First-principles data

With r²SCAN, we obtain for Cu2 F1 O2 Rh1 (space group P3̄m1) a density of 6.73 g/cm³, an energy above competing phases of 182 meV/atom and a cohesive energy of 4.11 eV/atom. Calculations on Pb2ZrO5 (space group P21/c) with r2SCAN+rVV10 yield a density of 8.59 g/cm³, an energy above competing phases of 35 meV/atom and a cohesive energy of 5.41 eV/atom. With r²SCAN, we obtain for Ir3 Si4 W1 (space group Pm) a density of 12.94 g/cm³, an energy above competing phases of 129 meV/atom, a cohesive energy of 6.49 eV/atom and a states at Fermi level of 0.28 per eV per atom. With r²SCAN, we obtain for Cs4 Mg1 Sn8 Tl4 (space group C2/m) (treated as non-magnetic) a density of 5.71 g/cm³ and a cohesive energy of 2.49 eV/atom. Calculations on O6 Tc1 Te2 (space group P4bm) with r²SCAN yield a density of 5.59 g/cm³, an energy above competing phases of 55 meV/atom and a cohesive energy of 4.31 eV/atom. Calculations on Cu2SnTaTe5 (space group P21/m) with r2SCAN+rVV10 yield a density of 7.25 g/cm³, an energy above competing phases of 55 meV/atom, a cohesive energy of 3.86 eV/atom and a states at Fermi level of 0.29 per eV per atom. With r²SCAN, we obtain for Ca2 Fe1 Nb1 O6 (space group P1) a density of 4.61 g/cm³, an energy above competing phases of 15 meV/atom and a cohesive energy of 6.08 eV/atom. With r²SCAN, we obtain for Y7Ge (space group Cmcm) a density of 4.63 g/cm³, an energy above competing phases of 51 meV/atom, a cohesive energy of 4.35 eV/atom and a states at Fermi level of 0.70 per eV per atom. With r2SCAN+rVV10, we obtain for Se2 Te1 Zn3 (space group Imm2) a density of 5.50 g/cm³, an energy above competing phases of 16 meV/atom and a cohesive energy of 2.87 eV/atom. Calculations on Al3 C6 Mn4 Mo2 Ti3 (space group Cmcm) with r²SCAN yield a density of 5.82 g/cm³, an energy above competing phases of 28 meV/atom, a cohesive energy of 5.74 eV/atom and a states at Fermi level of 0.30 per eV per atom. Calculations on Ni2 O6 Si1 Ti1 (space group P1̄) with r2SCAN+U yield a density of 4.69 g/cm³ and an energy above competing phases of 31 meV/atom. Calculations on Ga1 Li1 O12 P4 (space group Pbcn) with r2SCAN+rVV10 yield a density of 2.84 g/cm³, an energy above competing phases of 8 meV/atom and a cohesive energy of 5.31 eV/atom. With r²SCAN, we obtain for Be1 Cr2 Ni1 O5 (space group Pbam) a density of 4.95 g/cm³, an energy above competing phases of 37 meV/atom and a cohesive energy of 5.54 eV/atom. Calculations on S9 W4 (space group Amm2) (treated as non-magnetic) with r2SCAN+rVV10 yield a density of 6.71 g/cm³, a cohesive energy of 5.45 eV/atom and a states at Fermi level of 0.104 per eV per atom. With r²SCAN, we obtain for Cu3 O5 Ru1 (space group P1̄) a density of 5.92 g/cm³, an energy above competing phases of 93 meV/atom, a cohesive energy of 4.39 eV/atom and a states at Fermi level of 0.14 per eV per atom. With r2SCAN+U, we obtain for C2 Mn1 O6 Sr1 (space group P3̄1c) a density of 3.58 g/cm³ and an energy above competing phases of 21 meV/atom. With r2SCAN+rVV10, we obtain for Cu1 F7 O1 Sn1 (space group Pc) a density of 4.53 g/cm³, an energy above competing phases of 19 meV/atom and a cohesive energy of 3.67 eV/atom. With r²SCAN, we obtain for Ba3 Fe1 N4 Ti1 (space group C2/c) a density of 5.34 g/cm³, an energy above competing phases of -17 meV/atom and a cohesive energy of 4.93 eV/atom. With r²SCAN, we obtain for Ni3 Pt4 (space group I4/mmm) a density of 16.88 g/cm³, an energy above competing phases of 1 meV/atom, a cohesive energy of 5.37 eV/atom and a states at Fermi level of 0.85 per eV per atom. With r2SCAN+rVV10, we obtain for As3 P1 Sn2 Zn2 (space group C2) a density of 5.33 g/cm³, an energy above competing phases of 2 meV/atom and a cohesive energy of 3.13 eV/atom. With r2SCAN+rVV10, we obtain for F8 In1 Ta1 (space group C2) a density of 5.20 g/cm³, an energy above competing phases of 48 meV/atom and a cohesive energy of 4.99 eV/atom. With r²SCAN, we obtain for Al8 Cu1 Fe6 Pd1 (space group R3m) a density of 5.68 g/cm³, an energy above competing phases of 41 meV/atom, a cohesive energy of 4.34 eV/atom and a states at Fermi level of 0.55 per eV per atom. Calculations on Bi1 Ga3 O6 (space group C2/c) with r²SCAN yield a density of 7.07 g/cm³, an energy above competing phases of 41 meV/atom and a cohesive energy of 4.65 eV/atom. Calculations on Hf4 Ta3 (space group P6/mmm) with r²SCAN yield a density of 14.56 g/cm³, an energy above competing phases of 138 meV/atom, a cohesive energy of 6.91 eV/atom and a states at Fermi level of 1.37 per eV per atom. With r²SCAN, we obtain for Ga1 Mn2 Po1 (space group I4/mmm) a density of 7.32 g/cm³, a cohesive energy of 3.06 eV/atom and a states at Fermi level of 0.488 per eV per atom. With r2SCAN+rVV10, we obtain for N2 Ta1 (space group C2/m) a density of 10.06 g/cm³, an energy above competing phases of 72 meV/atom and a cohesive energy of 7.08 eV/atom. Calculations on penroseite (NiSe₂) with r2SCAN+rVV10 yield a density of 6.69 g/cm³, a cohesive energy of 3.78 eV/atom and a states at Fermi level of 0.182 per eV per atom. Experiment gives it a density of 6.792 g/cm³ (pyrite, powder, X-ray). With r²SCAN, we obtain for Mn2 Pd1 (space group Cmcm) a density of 8.03 g/cm³, an energy above competing phases of 126 meV/atom, a cohesive energy of 3.76 eV/atom and a states at Fermi level of 0.43 per eV per atom. With r2SCAN+rVV10, we obtain for Nb1 Te5 V1 (space group Cmcm) (treated as non-magnetic) a density of 6.79 g/cm³, a cohesive energy of 3.76 eV/atom and a states at Fermi level of 0.996 per eV per atom. With r2SCAN+rVV10, we obtain for Au2 I1 Sb1 (space group P2₁/m) a density of 9.37 g/cm³, an energy above competing phases of 67 meV/atom, a cohesive energy of 3.04 eV/atom and a states at Fermi level of 0.22 per eV per atom. Calculations on Cr1 Ir1 (space group Pmma) with r²SCAN yield a density of 15.08 g/cm³, a cohesive energy of 5.56 eV/atom and a states at Fermi level of 0.526 per eV per atom. With r2SCAN+U+rVV10, we obtain for Bi1 La2 Ni1 O6 (space group P1̄) a density of 7.62 g/cm³.